## amorphous InGaZnO4 (cooled at 270 K/ps), O atom (neighbours Zn at 1.87 Å (which has 4 O), Zn at 1.93 Å (4 O), In at 2.09 Å (6 O); 2.57 Å from the defect) at interstitial H (charge 0; as H on metal; nearest metals Zn at 1.7 Å, Zn at 1.9 Å, In at 2.7 Å, Ga at 2.9 Å and Ga at 3.1 Å)
r²SCAN results
remark: a learned potential made the glass; the structure isn't a minimum in HSE06; this form is never the stable one in HSE06
s-orbital spin population in the atom's PAW sphere: 0.002 electrons
p-orbital spin population in the atom's PAW sphere: 0.099 electrons